Computed values

When Al on Si's site next to F on C's site in 4H-SiC (P63mc) (4H polytype, charge 0, on the C site with 4 Si at 1.89 Å and the Si site with 4 C at 1.89 to 1.90 Å, atom: C with 3 Si at 1.85 to 1.86 Å and 1 Al at 1.93 Å, 1.9 Å from the defect) is calculated with HSE06 ΔSCF on r2SCAN geometries (remark: such values missed their lab check), the C 1s XPS chemical shift vs. the equivalent site in the defect-free crystal is -0.63 eV and the C 1s core-level binding energy shift relative to the average over C sites in the perfect crystal is -0.60 eV.
We ran GGA-PBEsol on the band of the bend of OH bonded to Si (2 modes per cell) at the reacting site before the step Y-O-H* + HfCl4 → Y-O-HfCl3* + HCl (earlier: YCp3 binds at O-H and loses Cp as CpH, then H2O replaces the grafted group's Cp with OH, releasing CpH (twice)) on α-cristobalite SiO2(101) with 4.9 single silanols per nm² (1.6 nm² cell) (remark: such values missed their lab check in r2SCAN+rVV10; one OH had gained or lost an atom beforehand, which the equation doesn't show) and found that its intensity-weighted band center in the harmonic approximation is 1014 1/cm.
We ran PBEsol ΔSCF on r2SCAN+rVV10 geometries on a Cl atom (bonded to Al, and to Si of the surface) of intact adsorbed AlCl3 on clean Si0.5Ge0.5(100)-p(2×2) with buckled dimers (surface coverage 0.82 nm⁻²) (remark: not checked against measurements; one random arrangement of the alloy) and found that its Cl 2p3/2 XPS chemical shift referenced to the Cl atom bonded to Al in the free AlCl3 molecule is -1.92 eV.
We ran r2SCAN+rVV10 on the etch reaction LaCl3(s) + 2 Hdmae(g) → LaCl(dmae)2(g) + 2 HCl(g) (dmae = 2-dimethylaminoethoxide) of bulk crystalline LaCl3 (P63/m) and found that its ΔE_rxn per atom removed (overall reaction) is 3.38 eV.
We ran LAK on r2SCAN geometries on α-phase Ga2O3 (space group R-3c) with 3.12% of the Ga atoms replaced by Hf (1.3×10²¹ cm⁻³) (periodically repeated neutral dopants, lattice constants fixed at the undoped r2SCAN values, no SOC) (remark: not checked against measurements) and found that its scattering potential of the dopant for conduction electrons (product of cell volume and r.m.s. matrix element, wave vector change 0.70 Å⁻¹, 1.31 eV from the band edge) is 33 eV Å³.
We ran LC-ωPBE-D3(BJ)/SMD//B3LYP-D4 on the aqueous-phase reaction between H2O2 and Hf(OH)3(OHfF3) forming HfF3(OOH) and Hf(OH)4 (1 mol dm⁻³ in pure water, undissociated forms, no explicit solvent) (remark: checked against only a few measurements) and found that its ΔG_rxn at 25 °C is 15.8 kJ/mol.
We ran r2SCAN ΔSCF on r2SCAN+rVV10 geometries on a Si atom (bonded to 3 Cl and Si, and to O of the surface) of intact adsorbed Si2Cl6 on β-Si3N4(0001) termination carrying 6.0 OH + 6.0 NH per nm² (surface coverage 0.67 nm⁻²) (remark: not checked against measurements; the surface is metastable, as it has a lower form; partly dissociated, with a bond stretched by over 18%; a bond of the surface opens) and found that its Si 2p3/2 binding energy shift relative to Si bonded to 3 Cl and Si in gas-phase Si2Cl6 is -0.99 eV, its ΔBE_initial-state(Si 2p3/2) vs. Si bonded to 3 Cl and Si in Si2Cl6(g) is -0.04 eV and its core-hole screening contribution to the Si 2p3/2 binding energy shift with respect to Si bound to 3 Cl and another Si in gaseous Si2Cl6 is -0.95 eV.
When an O atom (bonded to 1 Ga and 3 Zn at 1.95 to 2.02 Å) in amorphous gallium-zinc oxide (1:5 Ga:Zn) (non-defective cell, melt-quench realization 3) is calculated with LAK on r2SCAN geometries (remark: such values missed their lab check; a learned potential made the glass), the nuclear quadrupole coupling constant C_Q of ¹⁷O is -1.34 MHz.